Simulation summary

## InS (Pnnm, #58), Mn-on-In substitution (MnIn), 1 out of 16
DD-r²SCANH results
computed largest energy gap near the Fermi level: 1.052 eV
computed occupied-unoccupied gap: 0.903 eV
net μ_spin per cell: 4 μB
maximum local spin moment: 4.246 μB
experiment: undoped InS (orthorhombic, Pnnm): band gap 1.9 eV

## ordered ZnSe0.125Te0.875 (P3m1, #156), neutral Te vacancy (VTe) (site 2 of 7), cell size N_atoms = 48
HSE06 hybrid DFT results
computed largest energy gap near the Fermi level: 1.606 eV
computed occupied-unoccupied gap: 1.606 eV

## Sc2GeSb2Te7 (P-3m1, #164), Bi-on-Te substitution (BiTe) (next to 3 Sc), 1 out of 21
MGGAC results
remark: doubtful: the moment doesn't fit the electron count, so bands are partly filled on this k-mesh
computed largest energy gap near the Fermi level: 0.282 eV
computed occupied-unoccupied gap: 0.000 eV

## ordered Na0.5Li0.5HS (C2, #5), As-on-S substitution (AsS), 1 out of 8
SOGGA results
computed largest energy gap near the Fermi level: 1.474 eV
computed occupied-unoccupied gap: 0.124 eV

## ordered ZnS0.4Se0.2Te0.4 (Cm, #8)
HSE06 hybrid DFT results
computed largest energy gap near the Fermi level: 2.017 eV
computed occupied-unoccupied gap: 2.017 eV

## ordered Ga0.2Al0.8Sb (I-4, #82), neutral Cu in an interstitial position (Cu_i), cell size N_atoms = 30
B3LYP results
computed largest energy gap near the Fermi level: 0.953 eV
computed occupied-unoccupied gap: 0.000 eV
experiment: Ga0.2Al0.8Sb (alloy, F-43m): band gap 1.49 eV (300 K, cast ingot, p-type 8.6e17 to 2.8e18 cm-3, optical)

## MgGeAs2 (I-42d, #122)
r2SCAN meta-GGA results
computed largest energy gap near the Fermi level: 1.214 eV
computed occupied-unoccupied gap: 1.214 eV

## ordered ZnS0.5Se0.25Te0.25 (P-4m2, #115), O-on-S substitution (OS), 1 out of 8
DD-r²SCANH results
computed largest energy gap near the Fermi level: 1.807 eV
computed occupied-unoccupied gap: 1.807 eV